DFT results

- monoclinic HfO2 (P21/c), Y on Hf's site next to interstitial Li: DFT (r2SCAN) metastable transition level ε(0/1-) measured from the VBM 4.76 eV